According to r2SCAN+rVV10, Cs3NbS4 (space group Pnma) (species: NbS3 S, start: crystal) has an energy given off on taking up solid NbS3 of 0.08 eV per formula unit of NbS₃, a mass that the first step takes up as NbS3 of 54.9 %, an energy given off on taking up solid S of 0.05 eV per S atom and a mass that the first step takes up as S of 27.2 %.